Computed values

Calculations on Sc9ZrIn2 (P4/mmm) with r2SCAN meta-GGA yield a shear modulus μ of 36.1 GPa, a Young's modulus of 91.2 GPa, a Poisson ratio of 0.26, a ρ of 4.26 g/cc, a modulus of hydrostatic compression of 64.1 GPa and an A^U of 1.4.

With r2SCAN meta-GGA, we obtain for Ru2HfAl (Fm-3m) a shear modulus μ of 87.9 GPa, a Young's modulus of 231 GPa, a Poisson ratio of 0.32, a ρ of 11.2 g/cc, a modulus of hydrostatic compression of 211 GPa and an A^U of 0.05.

Calculations on Pd7In (Fm-3m, cubic) with r2SCAN meta-GGA yield a shear modulus μ of 45.0 GPa, a Young's modulus of 124 GPa, a Poisson ratio of 0.38, a ρ of 11.6 g/cc, a modulus of hydrostatic compression of 174 GPa and an A^U of 1.5.

With r2SCAN meta-GGA, we obtain for SrAg2Zn3 (P6/mmm) a shear modulus μ of 27.7 GPa, a Young's modulus of 73.2 GPa, a Poisson ratio of 0.32, a ρ of 7.06 g/cc, a modulus of hydrostatic compression of 67.1 GPa and an A^U of 0.08.

Calculations on C16H12NiO12 (P-1) with r2SCAN+rVV10 yield a shear modulus μ of 14.9 GPa, a Young's modulus of 38.6 GPa, a Poisson ratio of 0.30, a ρ of 2.08 g/cc, a modulus of hydrostatic compression of 21.7 GPa and an A^U of 17.

Calculations on BaLaIn (P4/nmm, tetragonal) with r2SCAN meta-GGA yield a shear modulus μ of 12.2 GPa, a Young's modulus of 31.0 GPa, a Poisson ratio of 0.28, a ρ of 5.25 g/cc, a modulus of hydrostatic compression of 22.8 GPa and an A^U of 0.33.

Calculations on La2MoMnSi2C (Cm) with r2SCAN meta-GGA yield a shear modulus μ of 44.5 GPa, a Young's modulus of 111 GPa, a Poisson ratio of 0.24, a ρ of 5.97 g/cc, a modulus of hydrostatic compression of 64.8 GPa and an A^U of 2.4.

Calculations on SrNiIrAl5 (Imm2) with r2SCAN meta-GGA yield a shear modulus μ of 50.7 GPa, a Young's modulus of 126 GPa, a Poisson ratio of 0.24, a ρ of 5.39 g/cc, a modulus of hydrostatic compression of 78.1 GPa and an A^U of 0.37.

With r2SCAN meta-GGA, we obtain for Pr3NS3 (Pnma, orthorhombic) a shear modulus μ of 31.0 GPa, a Young's modulus of 78.6 GPa, a Poisson ratio of 0.27, a ρ of 5.30 g/cc, a modulus of hydrostatic compression of 52.6 GPa and an A^U of 0.47.

With r2SCAN meta-GGA, we obtain for ordered TiCoNiGa0.5Al0.5 (P-4m2, tetragonal) a shear modulus μ of 104 GPa, a Young's modulus of 261 GPa, a Poisson ratio of 0.25, a ρ of 7.09 g/cc, a modulus of hydrostatic compression of 177 GPa and an A^U of 0.59.

With r2SCAN meta-GGA, we obtain for BaCaSiO4 (P2_1/m, monoclinic) a shear modulus μ of 25.9 GPa, a Young's modulus of 69.1 GPa, a Poisson ratio of 0.33, a ρ of 4.23 g/cc, a modulus of hydrostatic compression of 62.9 GPa and an A^U of 3.7.

Calculations on PTeCl9 (Ima2) with r2SCAN+rVV10 yield a shear modulus μ of 6.3 GPa, a Young's modulus of 16.4 GPa, a Poisson ratio of 0.30, a ρ of 2.61 g/cc, a modulus of hydrostatic compression of 13.7 GPa and an A^U of 0.26.

Calculations on Cr2TiTe4 (C2/m, monoclinic) with r2SCAN+rVV10 yield a shear modulus μ of 36.1 GPa, a Young's modulus of 89.8 GPa, a Poisson ratio of 0.24, a ρ of 6.30 g/cc, a modulus of hydrostatic compression of 57.9 GPa and an A^U of 0.25.

Calculations on Co4Ir (I4/m, tetragonal) with r2SCAN meta-GGA yield a shear modulus μ of 102 GPa, a Young's modulus of 265 GPa, a Poisson ratio of 0.30, a ρ of 12.1 g/cc, a modulus of hydrostatic compression of 218 GPa and an A^U of 1.2.

Calculations on ordered LaZn2Ge0.5Si1.5 (P-4m2, tetragonal) with r2SCAN meta-GGA yield a shear modulus μ of 41.7 GPa, a Young's modulus of 107 GPa, a Poisson ratio of 0.29, a ρ of 6.06 g/cc, a modulus of hydrostatic compression of 83.4 GPa and an A^U of 0.49.

With r2SCAN meta-GGA, we obtain for Ti2Pd3Cu (P4mm, tetragonal) a shear modulus μ of 57.6 GPa, a Young's modulus of 156 GPa, a Poisson ratio of 0.35, a ρ of 8.99 g/cc, a modulus of hydrostatic compression of 174 GPa and an A^U of 2.6.

Calculations on Ca3Pt2Ge3 (Cmcm) with r2SCAN meta-GGA yield a shear modulus μ of 38.4 GPa, a Young's modulus of 98.5 GPa, a Poisson ratio of 0.28, a ρ of 7.18 g/cc, a modulus of hydrostatic compression of 75.3 GPa and an A^U of 0.07.

With r2SCAN+rVV10, we obtain for Ag(NO3)2 (P2_1/c, monoclinic) a shear modulus μ of 10.9 GPa, a Young's modulus of 29.1 GPa, a Poisson ratio of 0.34, a ρ of 3.54 g/cc, a modulus of hydrostatic compression of 27.4 GPa and an A^U of 3.6.

With r2SCAN meta-GGA, we obtain for Sr3MnN3 (Cmcm) a shear modulus μ of 41.3 GPa, a Young's modulus of 105 GPa, a Poisson ratio of 0.27, a ρ of 4.77 g/cc, a modulus of hydrostatic compression of 77.4 GPa and an A^U of 0.35.

Calculations on MoCrRhIr (Pmmm, orthorhombic) with r2SCAN meta-GGA yield a shear modulus μ of 141 GPa, a Young's modulus of 356 GPa, a Poisson ratio of 0.26, a ρ of 13.1 g/cc, a modulus of hydrostatic compression of 247 GPa and an A^U of 0.54.

Calculations on Mo2Ir3Zn (P4/mmm, tetragonal) with r2SCAN meta-GGA yield a shear modulus μ of 152 GPa, a Young's modulus of 387 GPa, a Poisson ratio of 0.27, a ρ of 16 g/cc, a modulus of hydrostatic compression of 284 GPa and an A^U of 0.50.

With r2SCAN meta-GGA, we obtain for Zr3Pd4Cu2 (C2/m) a shear modulus μ of 50.5 GPa, a Young's modulus of 136 GPa, a Poisson ratio of 0.35, a ρ of 9.20 g/cc, a modulus of hydrostatic compression of 153 GPa and an A^U of 1.2.

With r2SCAN+rVV10, we obtain for C22H22Cl2S2 (P-1) a shear modulus μ of 4.8 GPa, a Young's modulus of 12.7 GPa, a Poisson ratio of 0.34, a ρ of 1.53 g/cc, a modulus of hydrostatic compression of 12.4 GPa and an A^U of 3.4.

Calculations on CuGaSe2 (P3m1, trigonal) with r2SCAN meta-GGA yield a shear modulus μ of 25.0 GPa, a Young's modulus of 66.5 GPa, a Poisson ratio of 0.33, a ρ of 5.47 g/cc, a modulus of hydrostatic compression of 63.9 GPa and an A^U of 0.53. In experiments on CuGaSe2 (chalcopyrite, I-42d), the density is 5.57 g/cm³ (298 K) and the bulk modulus is 71 GPa.